First-principles data

Q: What does r2SCAN-L give for In3SbSe2 in I4/mmm (+2.4% uniaxial strain along [110])?
A: The average DOS within approximately ±0.2 eV of the Fermi level is 0.318 states/eV per atom, the E$_{strained}$ − E$_{unstrained}$ is 2.710 meV per atom and the uniaxial stress (tension positive) is 1.563 GPa.

Task: estimate the r2SCAN result for orthorhombic ordered W$_{0.375}$Mo$_{0.625}$ in Fmmm.
Answer: electron-phonon resistivity at 300 K 5.6 uOhm cm

Task: estimate the vdW-DF3-opt1 result for cubic Zn$_{2}$PtSc in Fm$\bar{3}$m (remark: doubtful: it includes the strain energy of another functional's geometry).
Answer: E$_{form}$ -0.70 eV atom⁻¹

Q: What does mTASK give for Cd2Zn3S2Se3 in R3m?
A: The effective mass of electrons is 0.19 m0.

Q: What does PBEsol give for tetragonal CrCs$_{2}$F$_{5}$ in P4/mmm?
A: The v$_{t}$ (polycrystal) is 1.914 km/s and the elastic-constant Debye temperature T$_{D}$ is 229.6 K.

Task: estimate the PBEsol result for rhombohedral PdBa$_{2}$Se in R$\bar{3}$m (remark: doubtful).
Answer: effective mass of electrons 0.26 m0

Q: What does r2SCAN give for AgMnO2 in C2/m (+1% biaxial strain in the (100) plane) (remark: not the ground state)?
A: The lattice constant a is 5.546 Å, the b lattice parameter is 2.925 Å, the unit-cell parameter c is 6.407 Å, the ρ is 6.404 g/cm^3, the average nearest-neighbor distance is 1.978 Å and the shortest bond length from O to its first coordination sphere is 1.939 Å.

Q: What does HSE06 give for orthorhombic Bi$_{2}$S$_{2}$Se in Immm?
A: The theoretical E$_{g}$ (direct) is 1.452 eV.

Task: estimate the r2SCAN result for ScInAlN3 in P-3m1 (remark: without LO-TO splitting).
Answer: highest phonon wavenumber at q = 0 (without LO–TO splitting) 719 cm⁻¹

Task: estimate the r2SCAN result for BaScAgS2Te in Cmcm.
Answer: maximum phonon frequency at Γ (simulation cell) 285.1 cm⁻¹

Task: estimate the HSE06 result for monoclinic ordered Cd$_{0.4}$Hg$_{0.4}$Zn$_{0.2}$Se in Cm.
Answer: effective mass of electrons 0.07 m0

Q: What does r2SCAN give for tetragonal Pd$_{2}$LaB$_{2}$C in I4/mmm?
A: The average DOS within approximately ±0.2 eV of the Fermi level is 0.336 states/eV per atom, the direction-averaged Drude plasma frequency is 4.758 eV, the free-carrier plasma energy in the ab plane is 5.006 eV, the ħω_p,c is 4.216 eV, the direction-averaged resistivity scaling figure of merit (ρ$_{0λ}$) is 13.47 10⁻¹⁶ Ω m² and the in-plane ρλ product is 11.77 10⁻¹⁶ Ω m².